Calculated properties

| compound | system | functional | remark | effective correlation energy U (charge -1) [eV] |
|---|---|---|---|---|
| single Si vacancy in the near-interface region of SiO2 on (111)-oriented Si | 1.5 Å into the Si from interface 2, at a site bonded to 4 Si | TASK | one site in one model; a nearby site is lower; a lower state of another sort isn't counted; includes a wider rearrangement of the stack; the carrier is trapped on other atoms nearby; the same calculation in HSE06 missed its lab check | 0.74 |